First-principles data

According to PBE, a neutral V$_{Mo}$ center (site 2 of 2) in TaMoN$_{2}$ in P3m1 (32-atom simulation cell) has an average outward relaxation of the first-neighbor shell around the defect of 0.025 angstrom and a greatest distance moved by any host atom of 0.117 angstrom.
According to r2SCAN, a neutral Mn vacancy in MnAl2O4 spinel in Fd-3m (28-atom cell) has an average outward relaxation of the first-neighbor shell around the defect of 0.070 angstrom and a greatest distance moved by any host atom of 0.164 angstrom.